1. activated complex of the gas-phase reaction in which SiHCl₃ silylates WO₂Cl₂ to yield WO₂(SiCl₃)Cl and HCl, singlet reaction channel: ωB97X-D3(BJ) length of the developing hydrogen–chlorine bond 1.45 Å, MBO(H···Cl) for the bond being formed 0.53
2. transition state for the gas-phase protolysis reaction RuCl₄ + HCOOH → Ru(HCOO)Cl₃ + HCl, singlet reaction channel: ωB97X-D3(BJ) length of the developing hydrogen–chlorine bond 1.29 Å, MBO(H···Cl) for the bond being formed 0.94